DFT results

We ran r2SCAN+rVV10 on EtCOOH adsorbed on a free monolayer of MoS2 (0.72 intact molecules per nm²) and found that its surface deformation energy is 0.00 eV, its deformation energy of the adsorbate is 0.00 eV, its ΔE_int of the deformed adsorbate and slab is -0.38 eV and its nonlocal dispersion component of E_ads is -0.27 eV.